DFT results

Formula, System, Functional, Remark, Initial-state Ga 1s binding-energy shift (relative to its element's mean in the defect-free film) [eV], Initial-state Ga 1s binding-energy shift (relative to the same atom without the defect) [eV]
amorphous InGaZnO4, "Ga atom (bonded to 4 O; 2.50 Å from the defect) at an O vacancy (charge +2; the missing O was bonded to 1 Ga and 2 Zn; nearest metals Zn at 2.2 Å, Ga at 2.5 Å, Zn at 2.8 Å, Ga at 3.1 Å and Ga at 3.5 Å)", r2SCAN meta-GGA, "not checked against measurements; a learned potential made the glass; without the cell's charged background, about 0.2 eV higher per unit of positive charge; with the core hole its sign may differ", 0.24, 0.56